formula, symmetry, case, theory, remark, result
NbMoN, P3m1, -, WC, doubtful: it includes the strain energy of another functional's geometry, formation energy -0.58 eV atom⁻¹
Ba2CoCuO6, P-3m1, -1.5% uniaxial strain along [0001], CHGNet 0.3.0 (machine-learned potential), -, strain energy 1.091 meV/atom; uniaxial stress (tension positive) -1.398 GPa